Calculated properties

MgRh2O4 (110) (Fd-3m) with a MgO (100) (Fm-3m) overlayer, fit 2
functional: r2SCAN+rVV10 with HSE06 band edges
VBO (film − the substrate): -0.780 eV
CBO (film − the substrate): 2.80 eV

MgGeAs2 (100) (I-42d)/GaAs (100) (F-43m) interface, fit 2
functional: r2SCAN+rVV10
work per unit area to separate the interface into two free surfaces: 1.99 J/m²
shortest nearest-neighbor distance across the interface: 2.41 Å
interface dipole potential: -0.648 eV

GaAsSb (87.5% Sb)/In0.25Ga0.75As0.8125Sb0.1875 heterostructure, pseudomorphic on InP(001)
functional: HSE06 + spin-orbit coupling
CBO (second layer − the first layer): -0.651 eV
VBO (first layer − the second layer): 0.550 eV
theoretical energy gap of the first layer: 0.659 eV
theoretical energy gap of the second layer: 0.558 eV

P63/mmc WSe2(0001) on P4mm PbTiO3(100)
functional: r2SCAN+rVV10
work per unit area to separate the interface into two free surfaces: 0.491 J/m²
shortest nearest-neighbor distance across the interface: 2.97 Å
interface dipole potential: -0.201 eV

PbBrF (001) (P4/nmm) with a BaF2 (110) (Fm-3m) overlayer
functional: r2SCAN+rVV10 with HSE06 band edges
VBO (film − the substrate): -0.804 eV
CBO (film − the substrate): 4.77 eV

Li (100) (Im-3m)/ZrAl3 (001) (I4/mmm) interface
functional: r2SCAN+rVV10
work per unit area to separate the interface into two free surfaces: 2.08 J/m²
shortest nearest-neighbor distance across the interface: 2.66 Å
Φ(film) − Φ(substrate): -1.23 eV

CoSi2 (110) (Fm-3m)/Mo2C (010) (Pbcn) interface
functional: r2SCAN+rVV10
work per unit area to separate the interface into two free surfaces: 4.10 J/m²
shortest nearest-neighbor distance across the interface: 1.90 Å
Φ(film) − Φ(substrate): 0.656 eV

TiNbC2 (R-3m)
functional: r²SCAN
theoretical density: 6.39 g/cm3
E_hull (compound itself excluded from the hull): 7 meV atom⁻¹
E_coh: 7.43 eV per atom
density of states at the Fermi level: 0.30 per eV per atom

Fm-3m YP(100) on F-43m GaP(100), fit 2
functional: r2SCAN+rVV10 with HSE06 band edges
remark: this method failed a lab check: a barrier's change between two metals on one substrate
n-type SBH: 1.99 eV
p-type SBH: 0.225 eV

Fm-3m Cu(100) on P42/mnm CoF2(100)
functional: r2SCAN+rVV10 with HSE06 band edges
remark: this method failed a lab check: a barrier's change between two metals on one substrate
n-type SBH: 2.54 eV
p-type SBH: 2.43 eV

P63/m PrBr3(10-10) on F-43m GaAs(111)B
functional: r2SCAN+rVV10 with HSE06 band edges
remark: 4f levels left out
VBO (film − the substrate): -2.75 eV
CBO (film − the substrate): 0.255 eV

TiSi2 (111) (Fddd)/Si2N2O (010) (Cmc2_1) interface, fit 2
functional: r2SCAN+rVV10
shortest nearest-neighbor distance across the interface: 1.73 Å
interface dipole potential: -0.694 eV

ZnPtF6 (01-12) (R-3)/MgF2 (110) (P4_2/mnm) interface
functional: r2SCAN+rVV10
work per unit area to separate the interface into two free surfaces: 0.331 J/m²
shortest nearest-neighbor distance across the interface: 2.07 Å
interface dipole potential: 0.167 eV

Y2GeO5 (110) (C2/c)/SnO2 (100) (P4_2/mnm) interface, fit 2
functional: r2SCAN+rVV10
work per unit area to separate the interface into two free surfaces: 1.63 J/m²
shortest nearest-neighbor distance across the interface: 1.85 Å
interface dipole potential: -0.783 eV

cesium metazirconate (Cmcm)
functional: HSE06
theoretical minimum direct band gap: 5.40 eV

beta-zinc(II) oxalate
functional: r²SCAN
ion-clamped dielectric constant (r²SCAN): 3.07